Computed values

Calculations on one impact of a neutral 5 eV F atom on clean m-HfO₂(1̄11) (perpendicular impact on a slab at 0 K, lateral offsets of 0.80 Å from O lying 1.2 Å below the uppermost host atom and 1.59 Å from Hf lying 1.2 Å below it, depth negative above that atom) with r²SCAN molecular dynamics (remark: the total energy wasn't well conserved; one trajectory, not a mean) yield a ΔPE at 59.1 fs of 0.77 eV, a ΔPE at 87.6 fs of 2.54 eV, a ΔPE at 114.6 fs of 2.24 eV, a ΔPE at 144.6 fs of 1.05 eV, a ΔPE at 210.6 fs of 0.70 eV and a ΔPE at 252.3 fs of -0.26 eV.
Calculations on the recoil ejection of SiH from the surface of H-modified Si(100) (3.4 H atoms/nm² added to the clean p(2×2) buckled-dimer surface) (recoil: 9.649 eV to whole SiH, direction: outward normal, Si-Si bonds to surface: 3, depth of group's Si below highest atom: 1.39 Å, cell: 1.18 nm², temperature: 0 K, one trajectory) with r²SCAN molecular dynamics yield a ΔPE at 76.25 fs of 7.32 eV, a ΔPE at 94.46 fs of 7.32 eV and a ΔPE at 115.8 fs of 7.42 eV.
Calculations on one impact of a neutral 6.8 eV Xe atom on adsorbate-free Pt(111) (projectile launched 30° from the normal, aimed to miss one top-layer platinum atom by 1.73 Å and another by 1.21 Å, 0 K substrate, depths taken from the highest host atom, negative above it) with r²SCAN molecular dynamics (remark: one trajectory, not a mean) yield a ΔPE at 1.3 fs of -0.06 eV, a ΔPE at 24 fs of -0.11 eV, a ΔPE at 44.4 fs of -0.09 eV, a ΔPE at 65 fs of 0.25 eV, a ΔPE at 86.6 fs of 1.48 eV and a ΔPE at 113.4 fs of 3.89 eV.
With r²SCAN molecular dynamics, we obtain for one impact of a neutral 8 eV He atom on bare W(100) (incident along the normal, on a line that passes 1.19 Å from W at the top and 1.11 Å from W 1.5 Å below the top, slab at 0 K, depths below the host's highest atom, negative above it) (remark: one trajectory, not a mean) a ΔPE at 0.7 fs of 0.04 eV, a ΔPE at 4 fs of 0.14 eV, a ΔPE at 7.3 fs of 0.38 eV, a ΔPE at 10.8 fs of 1.10 eV, a ΔPE at 14.7 fs of 4.01 eV and a ΔPE at 19.4 fs of 3.65 eV.